DFT (r2SCAN) gives a Zr-on-Ta substitution (Zr(Ta)) in perovskite KTaO3 (substitution level 1/8) an energy of substitution of 1.31 eV.

HISS predicts that monoclinic ordered AlP0.8As0.2(010) surface (Cm) (thickness t = 3.9 Å) has a calculated bandgap energy of 3.30 eV.

optB88-vdW predicts that a neutral vacant Fe site (Va(Fe)) in cubic TiMnFe4 (F-43m) (24-site supercell, all Δμ = 0 relative to the elemental phases) (remark: doubtful: it includes the strain energy of another functional's geometry) has a defect formation enthalpy ΔHf of 1.78 eV.

DFT (PBEsol) predicts that tetragonal Mn2Hg5(100) surface (P4/mbm) (thickness t = 9.7 Å) has a magnetic moment per atom of 1.13 μB per atom.